Calculated properties

Crystal  Space group  Case  Theory  Remark  Result
HgZnSTe  P3m1  +0.75% biaxial strain in the (0001) plane  PBEsol  -  strain energy 0.784 meV per atom; mean in-plane stress σ<sub>∥</sub> (positive = tensile) 0.751 GPa
barium scandium tantalum oxide (Ba<sub>2</sub>ScTaO<sub>6</sub>)  Pmm2  +1.5% strain applied along the [100] axis  PBEsol  -  strain energy 2.530 meV per atom; stress along the uniaxial loading direction (positive for tension) 4.083 GPa
Bi2Te3  R-3m  +0.75% biaxial strain in the (0001) plane  GFN1-xTB (tight binding)  -  strain energy 0.459 meV per atom; mean in-plane stress σ<sub>∥</sub> (positive = tensile) 0.306 GPa
Cs6NiCdO2  P-6m2  -1.5% biaxial strain in the (10-10) plane, other dimensions held  PBE  doubtful  strain energy 1.240 meV per atom
wurtzite boron monoarsenide  P6<sub>3</sub>mc  under biaxial strain of +1.2% in the (0001) plane  PBEsol  -  strain energy 4.531 meV per atom; mean in-plane stress σ<sub>∥</sub> (positive = tensile) 4.398 GPa
Zn3InAlO6  R3m  +2% biaxial strain in the (0001) plane  LDA  -  strain energy 7.372 meV per atom; mean in-plane stress σ<sub>∥</sub> (positive = tensile) 5.118 GPa
wurtzite gallium(III) arsenide  P6<sub>3</sub>mc  under biaxial strain of -0.75% in the (0001) plane  PET-OMAD-S (machine-learned potential)  -  strain energy 1.217 meV per atom; mean in-plane stress σ<sub>∥</sub> (positive = tensile) -1.160 GPa
W2PtNi  Pmmm  +1.5% biaxial strain in the (001) plane  PET-OMat-S (machine-learned potential)  -  strain energy 10.86 meV per atom; mean in-plane stress σ<sub>∥</sub> (positive = tensile) 7.691 GPa
Mg<sub>2</sub>TiGeO<sub>6</sub>  R3  under biaxial strain of +0.8% in the (0001) plane  PBE  -  strain energy 1.445 meV per atom; mean in-plane stress σ<sub>∥</sub> (positive = tensile) 3.111 GPa
NaLaHf2O6  I-42m  -1% biaxial strain in the (110) plane  r2SCAN  doubtful  strain energy 3.506 meV per atom
manganese nickel arsenide (MnNiAs<sub>2</sub>)  P-3m1  under biaxial strain of -3.6% in the (0001) plane  PBE  not the ground state; doubtful  strain energy 16.93 meV per atom
Hf<sub>2</sub>N<sub>2</sub>O  Cm  shear strain of +2.25% between the [010] and [100] directions  PET-OMAD-S (machine-learned potential)  -  strain energy 2.502 meV per atom; τ 3.106 GPa
Ba4Ta2O9  P63/m  -1.2% biaxial strain in the (0001) plane  r2SCAN  -  strain energy 2.427 meV per atom; mean in-plane stress σ<sub>∥</sub> (positive = tensile) -1.830 GPa
indium gallium aluminum arsenide (In<sub>2</sub>GaAl<sub>2</sub>As<sub>5</sub>)  R3m  under biaxial strain of -3% in the (11-20) plane, other dimensions fixed  PBEsol  -  strain energy 23.24 meV per atom; mean in-plane stress σ<sub>∥</sub> (positive = tensile) -5.235 GPa
CdI2-type tin(IV) selenide  -  under biaxial strain of +3% in the (0001) plane, other dimensions fixed  SevenNet-0+D3(BJ) (machine-learned potential)  -  strain energy 15.92 meV per atom; mean in-plane stress σ<sub>∥</sub> (positive = tensile) 3.164 GPa
Al4MgZnO8  F-43m  +1% biaxial strain in the (111) plane  SevenNet-l3i5 (machine-learned potential)  -  strain energy 2.432 meV per atom; mean in-plane stress σ<sub>∥</sub> (positive = tensile) 3.934 GPa
Li4AlGa3O8  P1  -2.4% biaxial strain in the (001) plane  PBEsol  -  strain energy 6.406 meV per atom; mean in-plane stress σ<sub>∥</sub> (positive = tensile) -3.662 GPa
ScInAlN3  P3m1  +0.5% biaxial strain in the (0001) plane  PET-OMAD-S (machine-learned potential)  -  strain energy 0.778 meV per atom; mean in-plane stress σ<sub>∥</sub> (positive = tensile) 2.317 GPa
Co<sub>5</sub>Pd<sub>3</sub> intermetallic  Pm  under biaxial strain of +1% in the (100) plane  MEAM (force field)  -  strain energy 2.711 meV per atom; mean in-plane stress σ<sub>∥</sub> (positive = tensile) 3.395 GPa
indium gallium phosphide (In<sub>2</sub>GaP<sub>3</sub>)  P3m1  under biaxial strain of +0.5% in the (0001) plane  GFN1-xTB (tight binding)  -  strain energy 0.494 meV per atom; mean in-plane stress σ<sub>∥</sub> (positive = tensile) 0.629 GPa
GeBi2Sb2Te7  P-3m1  +0.5% biaxial strain in the (0001) plane  rev-vdW-DF2  -  strain energy 0.299 meV per atom; mean in-plane stress σ<sub>∥</sub> (positive = tensile) 0.343 GPa
Ga<sub>3</sub>AlSb<sub>2</sub>As<sub>2</sub>  Pmm2  under biaxial strain of +3% in the (100) plane, other dimensions fixed  PET-OMat-S (machine-learned potential)  -  strain energy 17.53 meV per atom; mean in-plane stress σ<sub>∥</sub> (positive = tensile) 3.265 GPa
niobium molybdenum nitride (Nb<sub>3</sub>Mo<sub>5</sub>N<sub>8</sub>)  Cm  +0.8% strain applied along the [100] axis  PBE  -  strain energy 0.716 meV per atom; stress along the uniaxial loading direction (positive for tension) 2.724 GPa
AgCuTa2O6  R32  -0.5% uniaxial strain along [0001]  PET-OMat-S (machine-learned potential)  -  strain energy 0.153 meV per atom; stress along the uniaxial loading direction (positive for tension) -0.818 GPa